Simulation summary

[r²SCAN+rVV10] ferroelectric Pca2_1 Hf0.5Zr0.5O2(001) film sandwiched between W(110) electrodes under short-circuit conditions, 8 cation planes thick, ordered alloy, bcc W strained to fit the film, single domain, polarization counted from cubic fluorite, with Si in place of all the outermost cations at its top interface, polarized toward the top interface, at the interface that the polarization points away from (remark: not checked against measurements): number of contacts per unit area between film O and electrode W atoms = 18.9 per nm², minimum O(film)–W(electrode) interatomic distance d_min = 2.07 angstrom, average O(film)–W(electrode) bond length = 2.18 angstrom, number of contacts per unit area between film Hf and electrode W atoms = 15.1 per nm², minimum Hf(film)–W(electrode) interatomic distance d_min = 2.93 angstrom, average Hf(film)–W(electrode) bond length = 3.51 angstrom